First-principles data

r²SCAN+U predicts that triclinic Al₂ScCu₂KSi₂O₁₂ (space group P1̄) has a rigidity modulus of 32 GPa and a modulus of elasticity of 81 GPa.